According to r2SCAN+U, K3CuO2 in P42/mnm has a bulk modulus K of 35 GPa. According to Meep, on r2SCAN with the gap of HSE06, tetragonal copper(I) tetrathiophosphate in No. 121 (gap: HSE06, wavelength: 193, period: 100, width: 30, height: 150) has a wire-grid polarisation extinction ratio for 193 nm light of 37.5 dB and a transmission of the wire grid at 193 nm of 24 %. At the DFT (r2SCAN) level, a (104)-oriented tetragonal Ta$_{3}$Tc surface in No. 129 shows a specific surface energy of 2.88 J/m^2. At the DFT (r2SCAN) level, orthorhombic HfReB$_{4}$ in No. 55 shows a volume per atom of 9.6 Å³ per atom. According to r2SCAN+rVV10, from the optical spectrum, In5Se2S4 in R-3m has a Drude plasma frequency of 2.78 eV. At the DFT (r2SCAN) level, monoclinic Co$_{2}$Ni$_{5}$Si$_{14}$ in No. 12 shows a formation energy per atom of -0.41 eV/atom. At the hybrid DFT (HSE06) level, triclinic Sr$_{2}$Se$_{7}$O$_{16}$ in No. 1 shows a theoretical bandgap energy of 4.64 eV. At the DFT (r2SCAN) level, K4PdAu5 in C2/m shows a shear elastic modulus of 17 GPa and a Young's modulus E of 44 GPa.